When InP (F-43m) with Al on 6.25% of the In sites (1.2×10²¹ cm⁻³) (periodic array of neutral dopants, at the undoped r2SCAN+rVV10 lattice, no spin-orbit coupling) is calculated with HSE06 on r²SCAN geometries (remark: not checked against measurements), the number of delocalized host-band carriers per dopant atom is 0.00, the calculated host bandgap before doping is 1.389 eV and the calculated E_LUMO − E_HOMO of the doped cell over the sampled k-points is 1.448 eV.
When F-43m 3C-SiC with 1.56% Mg occupancy of the C site (7.6×10²⁰ cm⁻³) (non-SOC calculation, ordered array of charge-neutral dopants, undoped r2SCAN cell parameters, dopant point group 3m) is calculated with LAK on r²SCAN geometries (remark: not checked against measurements; another form is close in energy, and other methods may prefer it; one dopant per cell can't show mixed charge states), the number of delocalized host-band carriers per dopant atom is 0.00.
We ran HSE06 on r²SCAN geometries on MgZnO2 (Pmc21) with 6.25% of the Zn sites occupied by Hf (1.3×10²¹ cm⁻³) (atomically ordered alloy, neutral dopants on a regular lattice, r2SCAN cell of the dopant-free crystal, SOC off) (remark: not checked against measurements; one dopant per cell can't show mixed charge states) and found that its number of delocalized host-band carriers per dopant atom is 0.00.
When P63mc 4H-SiC with 6.25% Mn occupancy of the Si sublattice (3.0×10²¹ cm⁻³) (periodically repeated neutral dopants, k site coordinated by 4 C, r2SCAN lattice constants of the pristine host, site symmetry 3m, no SOC) is calculated with TASK on r²SCAN geometries (remark: not checked against measurements; another form is close in energy, and other methods may prefer it; one dopant per cell can't show mixed charge states), the number of delocalized host-band carriers per dopant atom is 0.00.
When InP (F-43m) with 6.25% of the P atoms replaced by Sb (1.2×10²¹ cm⁻³) (non-SOC calculation, ordered array of charge-neutral dopants, undoped r2SCAN+rVV10 cell parameters) is calculated with TASK on r²SCAN geometries (remark: not checked against measurements), the number of delocalized host-band carriers per dopant atom is 0.00.
We ran r²SCAN on r²SCAN+rVV10 geometries on F-doped 2H-MoS2 (P63/mmc) with 2.08% of S sites substituted (7.7×10²⁰ cm⁻³) (bulk layered host, neutral dopants in periodic supercell geometry, lattice held at undoped r2SCAN+rVV10 values, site sym. m, w/o SOC) (remark: not checked against measurements; another form is close in energy, and other methods may prefer it; one dopant per cell can't show mixed charge states) and found that its number of delocalized host-band carriers per dopant atom is 0.00.
We ran r²SCAN on P63mc 4H-SiC with 6.25% Cd occupancy of the Si sublattice (3.0×10²¹ cm⁻³) (periodically repeated neutral dopants, h site coordinated by 4 C, r2SCAN lattice constants of the pristine host, site symmetry 3m, no SOC) (remark: not checked against measurements; another form is close in energy, and other methods may prefer it; one dopant per cell can't show mixed charge states) and found that its number of delocalized host-band carriers per dopant atom is 0.00.
When P63mc 4H-SiC with 6.25% Be occupancy of the C sublattice (3.0×10²¹ cm⁻³) (periodically repeated neutral dopants, k site coordinated by 4 Si, r2SCAN lattice constants of the pristine host, site symmetry 3m, no SOC) is calculated with LAK on r²SCAN geometries (remark: not checked against measurements; another form is close in energy, and other methods may prefer it; one dopant per cell can't show mixed charge states), the number of delocalized host-band carriers per dopant atom is 0.00.